DFT results

When CaIrO3-type MgGeO3 (-0.5% equibiaxial strain in (100)) is calculated with DFT (PBEsol), the E_strained − E_unstrained is 0.642 meV per atom and the mean in-plane stress (negative in compression) is -2.267 GPa.
When rhombohedral HgIn4Sb4S [No. 160] (uniaxial [1-100] strain of +1%) is calculated with DFT (PBEsol), the E_strained − E_unstrained is 0.445 meV per atom and the axial stress under uniaxial loading (tensile positive) is 0.469 GPa.
We ran MACE-MPA-0 (machine-learned potential) on InGaTe2 [I4/mcm] (-1.5% uniaxial strain along [100], other dimensions held) and found that its E_strained − E_unstrained is 0.760 meV per atom and its axial stress under uniaxial loading (tensile positive) is -0.528 GPa.
We ran DFT (PBEsol) on rhombohedral ZnAlAsS [No. 160] ((0001) biaxial strain, ε_∥ = -3.6%, ε_⊥ = 0) and found that its E_strained − E_unstrained is 34.20 meV per atom and its mean in-plane stress (negative in compression) is -7.457 GPa.
We ran MACE-MPA-0 (machine-learned potential) on orthorhombic Ta4Nb4MnFe [No. 65] (uniaxial [010] strain of +2.4%) and found that its E_strained − E_unstrained is 6.409 meV per atom and its axial stress under uniaxial loading (tensile positive) is 5.277 GPa.
We ran r²SCAN+D3(BJ) on cinnabar (HgS) [No. 154] (+1% equibiaxial strain in (0001)) and found that its E_strained − E_unstrained is 0.460 meV per atom and its mean in-plane stress (negative in compression) is 0.358 GPa.
We ran PET-MAD-S 1.6 (machine-learned potential) on monoclinic CsRbPb2STe2 [No. 8] ([001], [010] shear strain component = +3.6%) and found that its E_strained − E_unstrained is 1.147 meV per atom and its shear stress is 0.248 GPa.
We ran r²SCAN+D3(BJ) on rutile GeO2 [P42/mnm] (-1% uniaxial strain along [110]) and found that its E_strained − E_unstrained is 1.387 meV per atom and its axial stress under uniaxial loading (tensile positive) is -4.889 GPa.
When rhombohedral CsWBr6 [No. 166] (+4.5% equibiaxial strain in (0001)) is calculated with SevenNet-l3i5 (machine-learned potential), the E_strained − E_unstrained is 2.888 meV per atom and the mean in-plane stress (negative in compression) is 0.222 GPa.
We ran PET-MAD-S 1.6 (machine-learned potential) on IrIn6 [P4/mmm] (-3% biaxial strain in the (110) plane) and found that its E_strained − E_unstrained is 9.770 meV per atom and its mean in-plane stress (negative in compression) is -2.179 GPa.
We ran EAM (force field) on hcp Ag [No. 194] ((11-20) biaxial strain, ε_∥ = +2%, ε_⊥ = 0) and found that its E_strained − E_unstrained is 9.037 meV per atom and its mean in-plane stress (negative in compression) is 4.093 GPa.
When rhombohedral Sc2ZnSnO6 [No. 146] (uniaxial [0001] strain of -2%) is calculated with DFT (r2SCAN), the E_strained − E_unstrained is 2.754 meV per atom and the axial stress under uniaxial loading (tensile positive) is -3.777 GPa.
When Mg3ZnO4 [P3m1] (+2% uniaxial strain along [0001]) is calculated with rigid-ion Morse (force field), the E_strained − E_unstrained is 1.908 meV per atom and the axial stress under uniaxial loading (tensile positive) is 2.659 GPa.
When ScAlN2 [P4/mmm] (+1.2% biaxial strain in the (001) plane) is calculated with DFT (r2SCAN), the E_strained − E_unstrained is 3.770 meV per atom and the mean in-plane stress (negative in compression) is 5.140 GPa.
When orthorhombic CsNO3 [No. 59] ((100) biaxial strain, ε_∥ = +2%, ε_⊥ = 0) is calculated with DFT (PBEsol), the E_strained − E_unstrained is 2.096 meV per atom and the mean in-plane stress (negative in compression) is 0.889 GPa.
We ran DFT (PBEsol) on trigonal ScTlSnBr6 [No. 149] (uniaxial [1-100] strain of -0.75%) and found that its E_strained − E_unstrained is 0.065 meV per atom and its axial stress under uniaxial loading (tensile positive) is -0.080 GPa.
We ran r²SCAN+SOC on LiThNSe [R-3m] (+6.75% shear strain between [11-20] and [1-100]) and found that its E_strained − E_unstrained is 11.85 meV per atom and its shear stress is 2.933 GPa.
When tetragonal scheelite BiVO4 (+1.5% equibiaxial strain in (110)) is calculated with PET-OMAD-S+D3(BJ) (machine-learned potential), the E_strained − E_unstrained is 3.619 meV per atom and the mean in-plane stress (negative in compression) is 3.091 GPa.
We ran DFT (r2SCAN) on hexagonal GaN (uniaxial [1-100] strain of -2.4%) and found that its E_strained − E_unstrained is 6.307 meV per atom and its axial stress under uniaxial loading (tensile positive) is -7.284 GPa.
We ran PET-OMAD-S (machine-learned potential) on rhombohedral BaRh2Sn [No. 166] (uniaxial [0001] strain of +1.5%) and found that its E_strained − E_unstrained is 1.319 meV per atom and its axial stress under uniaxial loading (tensile positive) is 1.150 GPa.
When monoclinic HgCN2 [No. 14] (uniaxial [001] strain of -1.2%) is calculated with r²SCAN+rVV10, the E_strained − E_unstrained is 0.162 meV per atom and the axial stress under uniaxial loading (tensile positive) is -0.286 GPa.
We ran DFT (PBEsol) on orthorhombic KCN [No. 59] ([001], [100] shear strain component = +2.25%) and found that its E_strained − E_unstrained is 0.226 meV per atom and its shear stress is 0.152 GPa.
We ran rev-vdW-DF2 on tetragonal Ga2PN [No. 123] (+2.4% equibiaxial strain in (001)) (remark: doubtful) and found that its E_strained − E_unstrained is 11.05 meV per atom.
We ran rVV10 on triclinic TiTeSe2S2 [No. 2] ((100) biaxial strain, ε_∥ = +3.6%, ε_⊥ = 0) and found that its E_strained − E_unstrained is 16.18 meV per atom and its mean in-plane stress (negative in compression) is 2.690 GPa.
We ran CHGNet 0.3.0 (machine-learned potential) on trigonal GeS2 [No. 152] ((0001) biaxial strain, ε_∥ = +1.5%, ε_⊥ = 0) and found that its E_strained − E_unstrained is 1.138 meV per atom and its mean in-plane stress (negative in compression) is 0.454 GPa.
When hexagonal Y2O3 [No. 164] ([0001], [11-20] shear strain component = +3.6%) is calculated with DFT (r2SCAN), the E_strained − E_unstrained is 4.818 meV per atom and the shear stress is 3.164 GPa.
We ran r²SCAN+D4 on zinc-blende AlAs [F-43m] (+2% biaxial strain in the (111) plane, other dimensions held) and found that its E_strained − E_unstrained is 10.52 meV per atom and its mean in-plane stress (negative in compression) is 3.561 GPa.
We ran DFT-LDA on monoclinic ZnGaAlS2O2 [No. 5] (+2% equibiaxial strain in (001)) and found that its E_strained − E_unstrained is 7.109 meV per atom and its mean in-plane stress (negative in compression) is 3.517 GPa.
When epsilon-InSe [No. 187] ((0001) biaxial strain, ε_∥ = +2.4%, ε_⊥ = 0) is calculated with rev-vdW-DF2, the E_strained − E_unstrained is 7.739 meV per atom and the mean in-plane stress (negative in compression) is 1.687 GPa.
We ran SevenNet-l3i5 (machine-learned potential) on tetragonal Rb2AsOF5 [No. 107] ((110) biaxial strain, ε_∥ = +1%, ε_⊥ = 0) and found that its E_strained − E_unstrained is 0.368 meV per atom and its mean in-plane stress (negative in compression) is 0.303 GPa.
We ran rev-vdW-DF2 on trigonal HfSnS4 [No. 156] (-1.5% equibiaxial strain in (0001)) and found that its E_strained − E_unstrained is 5.216 meV per atom and its mean in-plane stress (negative in compression) is -2.455 GPa.
When trigonal ordered Ge0.25Si0.75 [No. 156] (+1.2% equibiaxial strain in (0001)) is calculated with DFT (PBEsol), the E_strained − E_unstrained is 3.873 meV per atom and the mean in-plane stress (negative in compression) is 2.475 GPa.